Computed values

| formula | symmetry | system | functional | remark | result |
|---|---|---|---|---|---|
| ZrSiO4 | - | (001) film, about 8 Å thick, with Se for the outermost O | GLLB-SC | - | calculated E_gap 0.99 eV |
| hexagonal YMn6Si4Ge2 | No. 191 | - | PW91 | - | near-Fermi-level density of states (DOS, window half-width ≈ 0.4 eV) 0.577 states/eV per atom; spin polarization ratio near the Fermi energy 10.00 %; largest on-site spin moment 1.957 μB |
| hexagonal NaSnP | No. 186 | Bi_Sn, 1/8 substitution | MACE-MPA-0 (machine-learned potential) | - | energy of substitution 0.73 eV |
| orthorhombic HfTiC2 | No. 59 | - | PW91 | - | near-Fermi-level density of states (DOS, window half-width ≈ 0.4 eV) 0.155 states/eV per atom |
| orthorhombic TaNbN2 | No. 25 | O_N (next to 2 Nb and 4 Ta), doped with 25% oxygen | optB88-vdW | doubtful | near-Fermi-level density of states (DOS, window half-width ≈ 0.4 eV) 0.319 states/eV per atom |
| monoclinic FeCo2Pt3 | No. 12 | (010) surface, film 5.7 angstroms in thickness | PBE | - | near-Fermi-level density of states (DOS, window half-width ≈ 0.2 eV) 1.232 states/eV per atom; spin polarization ratio near the Fermi energy -67.92 %; largest on-site spin moment 3.215 μB |
| trigonal Ta2NbC3 | No. 164 | - | PBE | - | bulk modulus 316 GPa |
| trigonal MnZnTe2 | No. 164 | - | PBE | without LO-TO splitting | top zone-centre optical mode 160 cm^-1 |
| orthorhombic HfSiO4 (hafnium silicate) | No. 65 | Ag_Si, 1/4 substitution | MACE-MPA-0 (machine-learned potential) | - | energy of substitution 8.25 eV |
| KBiS2 (potassium bismuth sulfide) | - | (11-20)-oriented film, thickness of about 10 Å, with substitution of the outermost K by Na | HSE06@PBE | - | calculated direct gap Eg,dir 1.732 eV |
| WMoTe4 | Pm | sheet, 1 layer | PBE | - | electron work function 4.42 eV |
| orthorhombic CrSBr (chromium sulfide bromide) | No. 59 | two-dimensional crystal, 2-layer | rSCAN | - | ionization energy 6.44 eV |